Calculated properties

La2BiN in P4/nmm, tetragonal; DFT (r2SCAN); computed band gap 0.00 eV
LaMg4In2 in P42/mnm, tetragonal; DFT (r2SCAN); cell volume per atom 25.4 Å³/atom
ThFe5(10-10) in P6/mmm, hexagonal; RPBE; RPBE ΔE_ads(*O) -2.473 eV
post-perovskite MgGeO3 in Cmcm, orthorhombic, Pt_Ge center; r2SCAN, against HSE06's band edges; donor depth below E_c 3.33 eV; acceptor charge transition level referenced to the VBM 4.03 eV; deepest defect transition level, from the nearer of the VBM and CBM 1.40 eV
Ti2Si(332) in I4/mcm, tetragonal; DFT (PBEsol); γ_surf 2.48 J/m^2
FeAl(001) in P4/mmm, tetragonal; DFT (r2SCAN); γ_surf 2.54 J/m^2
NaPd6As4(10-11) in P-6m2, hexagonal; the study of adsorption in BEEF-vdW (on RPBE's structures); Bayesian error estimate for the CO adsorption energy (BEEF-vdW) 0.12 eV
Zn4Se3S in R3m; hybrid DFT (HSE06); computed band gap 2.53 eV
YSc3O6 in Ia-3, cubic; DFT (r2SCAN); cell volume per atom 12.6 Å³/atom
Na3Mo2N5 in I41, tetragonal; DFT (r2SCAN); crystal density 3.54 g/cc; E_compound − E_competing phases 1 meV atom⁻¹; cohesive energy per atom 4.36 eV per atom
Sc2Ti2O7 in C2/m; r2SCAN+rVV10; heat of formation -3.60 eV per atom
Zr2TaB6 in P6/mmm, hexagonal; DFT (r2SCAN); magnetic moment 0.00 μB/atom
Li5Mn6O12 in P1, triclinic; DFT (r2SCAN); cell volume per atom 9.5 Å³/atom
Cu2Ga2TeS3 in C2, monoclinic; hybrid DFT (HSE06); computed band gap 1.77 eV
Sc3TeSe in P21/m, monoclinic; DFT (r2SCAN); G-modulus 33 GPa; E 86 GPa
Zn2Si2AsP3 in C2, monoclinic; DFT (r2SCAN); crystal density 3.77 g/cc; E_compound − E_competing phases 4 meV atom⁻¹; cohesive energy per atom 3.53 eV per atom
Sr3Ga3Ge2NbO14 in P321, trigonal; DD-RSH-CAM with spin-orbit coupling; computed DD-RSH-CAM direct–fundamental gap difference E_g,dir − E_g 0.10 eV
Tb3Au2In3 in P-62m, hexagonal; DFT (r2SCAN); G-modulus 35 GPa; E 91 GPa
Y3GaN2(0001) in P63/mmc, hexagonal; r2SCAN+rVV10; γ_surf 1.76 J/m^2
MgPd6Sn in P4/mmm, tetragonal; DFT (r2SCAN); bulk modulus B 155 GPa
Cu2ZnSiSe4 in Pmn21, orthorhombic; r2SCAN+rVV10; magnetic moment 0.00 μB/atom
Mg3V2O8 in Cmce, orthorhombic; DFT (r2SCAN) (remark: without LO-TO splitting); highest phonon wavenumber at q = 0 (without LO–TO splitting) 926 cm⁻¹
LaNiTeO6 in C2, monoclinic; DFT (r2SCAN); heat of formation -1.94 eV per atom
Fe3Ir2(31-1) in C2/m, monoclinic; DFT (r2SCAN); γ_surf 2.36 J/m^2